DFT results

SevenNet-0 (machine-learned potential) run on AlBNSb (space group P3m1) finished: shear modulus (Hill average) = 34.04 GPa, Young's modulus (Hill average) = 89.42 GPa, elastic constant C11 = 119.1 GPa, elastic constant C12 = 48.69 GPa, elastic constant C13 = 61.00 GPa, elastic constant C33 = 146.0 GPa
GGA-PBE run on ZrVCSn (space group Pmm2) finished: volume = 19.0 Å³ per atom
PBE+D3(BJ) run on SbScSeTe2 (space group R3m, #160) finished: density = 5.997 g/cm³, mean distance to the nearest neighbour = 2.861 Å, lattice constant a = 4.056 Å, lattice constant c = 29.21 Å, mean distance from the Sc site to its 6 nearest neighbours = 2.829 Å
GGA-PBE run on Tl2CrMnCl6 (space group P4/mmm, #123), -1% uniaxial strain along [100] finished: lattice constant c = 9.989 Å, density = 4.810 g/cm³, mean distance to the nearest neighbour = 2.685 Å, shortest distance from Tl to its first shell of neighbours = 3.475 Å, longest distance from Tl to its first shell of neighbours = 3.606 Å, mean transverse strain = 0.270 %